crystal; space group; case; functional; remark; effective mass of electrons [m₀]
Cu4Si2SeS5; Cm; -; N12; doubtful; 0.60
BaSr2CaSb2O; #107; -; r2SCAN; -; 0.25
AgCd2AlS4; I-42m; -; PBEsol; -; 0.16
K2HfH6; #189; -; rSCAN; -; 1.53
Bi2O2BrI; #99; ultrathin sheet, N = 2 layers; HSE06+D3(BJ); -; 0.23
Sr2TeH2; I4/mmm; -; HSE06; -; 0.37
NaAlSe2; #122; -; r2SCAN; -; 0.24
Mg6Te5Se; #12; -; PBEsol; doubtful; 0.22
Cd2Hg2ZnS5; #8; -; SOGGA; -; 0.06
Cu2TeBr6; #148; -; rVV10; -; 0.47
Sn2PtS6; #12; ultrathin sheet, 1 ML; HSE12; -; 0.69
AgAuCl4; C2/c; -; r²SCAN+D3(BJ); -; 1.11
PbGeI4; #12; -; LDA; -; 0.29
Be2CuGaS4; #121; -; LDA; -; 0.66
CdHg3Zn6S10; Pm; -; LDA; -; 0.10
KCl2; #2; -; PBEsol; doubtful; 1.18
As4TeS5; Cm; -; vdW-DF-C09; -; 0.28
TeS2; C2; sheet, 4 layers; rev-vdW-DF2; -; 0.72
BaSr2Si3O9; #160; -; PBEsol+D3; -; 0.42
CaAg2GeS4; #23; -; r²SCAN+D3(BJ); -; 0.26
InGaAl4SbAs5; #8; -; r2SCAN; -; 0.10
SbNO; #9; -; r2SCAN; -; 0.47
RbKPtTe2; #44; -; PBEsol; -; 0.40
Na2TaNbO6; #146; -; TASK; -; 0.77